SiO2(101) (α-cristobalite, 4.9 single silanols/nm²), band of the O-H stretch of OH bonded to Si (one mode per cell) at the reacting site before the step O-Hf(C5H5)(OH)2* + H2O → O-Hf(OH)3* + CpH (earlier: HfCp(NMe2)3 binds at O-H and loses NMe2 as HNMe2, then H2O replaces the grafted group's NMe2 with OH, releasing HNMe2 (twice)), slab model with a cell area of 1.6 nm²; rev-vdW-DF2 (remark: such values missed their lab check in r2SCAN+rVV10); vibrational frequency in the harmonic approximation: 3635 cm⁻¹
amorphous Si3N4 with 4.3 NH2/nm² and 4.3 NH/nm², band of the antisymmetric N-H stretch of NH2 bonded to Si (the higher in wavenumber of 2 such; one mode per cell) at the reacting site after the step N-H* + SiMe3(NMe2) → N-SiMe3* + HNMe2, slab model with a cell area of 1.2 nm²; r2SCAN+rVV10 (remark: such values missed their lab check in r2SCAN+rVV10; one small patch, and a learned potential made the glass; the product may have lower forms); vibrational frequency in the harmonic approximation: 3590 cm⁻¹; anharmonic frequency (Morse estimate): 3433 cm⁻¹; harmonic frequency of the deuterated isotopologue (D replacing H): 2644 cm⁻¹